First-principles data

Q: What does TASK give for Al<sub>2</sub>In<sub>4</sub>Sb<sub>3</sub>As<sub>3</sub> in P-4m2 (-1.2% biaxial strain in the (001) plane) (remark: doubtful)?
A: The imaginary refractive index (589 nm) is 0.365.

Q: What does WC give for Mg<sub>2</sub>PbSnSe<sub>2</sub>Te<sub>2</sub> in P3m1 (-2% biaxial strain in the (0001) plane)?
A: The harmonic mean of the directional hole effective masses is 0.562 m_0, the E<sub>strain</sub> is 5.365 meV/atom and the avg. in-plane stress (+ = tension) is -1.408 GPa.

Task: estimate the HSE06+D3 result for C<sub>8</sub>H<sub>12</sub>S<sub>4</sub> in P-1 (at 3 GPa).
Answer: mean atomic volume 9.4 A^3/atom

Task: estimate the r²SCAN result for SnTiO<sub>4</sub> in I-4m2.
Answer: mean atomic volume 12.7 A^3/atom

Task: estimate the r²SCAN result for Sn<sub>3</sub>In<sub>3</sub>Pd<sub>4</sub> in Pm.
Answer: computed bandgap 0.00 eV

Q: What does HSE06 give for Pb<sub>4</sub>SnS<sub>2</sub>Te<sub>3</sub> in I4mm (-1.6% biaxial strain in the (001) plane)?
A: The computed bandgap is 0.20 eV.

Q: What does MACE-MPA-0 (machine-learned potential) give for Al<sub>2</sub>ScY<sub>5</sub>O<sub>2</sub> in Amm2?
A: The Voigt–Reuss–Hill shear modulus is 43.34 GPa, the polycrystalline Young's modulus (Hill) is 108.0 GPa, the ν (Hill average) is 0.246, the polycrystalline longitudinal sound velocity is 5.293 km/s, the speed of sound (shear waves, polycrystal) is 3.071 km/s and the Debye temperature Θ<sub>D</sub> from the average sound velocity is 369.0 K.

Task: estimate the EAM (force field) result for NiCo<sub>5</sub> in Cmmm (-0.8% uniaxial strain along [100]).
Answer: mean atomic volume 11.1 A^3/atom

Task: estimate the GGA-PBEsol result for SnPt<sub>6</sub>Co in P4/mmm (+2% biaxial strain in the (001) plane).
Answer: mean atomic volume 15.3 A^3/atom

Task: estimate the HISS result for AlFe<sub>2</sub>Hf in Fm-3m (+2% uniaxial strain along [110]).
Answer: computed bandgap 0.00 eV

Q: What does r²SCAN give for Rh<sub>2</sub>B in Pnnm (at 4 GPa)?
A: The density ρ is 10.18 g/cm^3, the mean NN distance is 2.090 Å and the mean distance between the rhodium site and the 3 closest atoms is 2.099 Å.

Q: What does MACE-MPA-0 (machine-learned potential) give for Mg2Hg3SSe4 in R3m?
A: The bulk modulus B is 42 GPa.

Task: estimate the revTPSS result for PbHSeBr in P6<sub>3</sub>mc.
Answer: heat of formation -0.43 eV per atom

Task: estimate the MACE-MPA-0 (machine-learned potential) result for WPt2Ni2 in C2/m.
Answer: Voigt–Reuss–Hill shear modulus 98.77 GPa, polycrystalline Young's modulus (Hill) 263.9 GPa, ν (Hill average) 0.336, polycrystalline longitudinal sound velocity 4.899 km/s, speed of sound (shear waves, polycrystal) 2.436 km/s and Debye temperature Θ<sub>D</sub> from the average sound velocity 339.3 K

Q: What does GGA-PBEsol give for CuCo<sub>3</sub>Cr<sub>2</sub> in P4/mmm (remark: doubtful)?
A: The magnetization M is 0.08 μ_B/atom.

Q: What does WC give for Pb2AlBiO6 in I4/m (remark: doubtful: it includes the strain energy of another functional's geometry)?
A: The heat of formation is -1.44 eV per atom.